Simulation summary

formula; symmetry; functional; mean Bader basin volume (Dy) [Å³]; mean Bader basin volume (Pd) [Å³]; mean Bader basin volume (In) [Å³]
Dy5Pd2In4; Pbam; r2SCAN; 18.5; 25.0; 30.6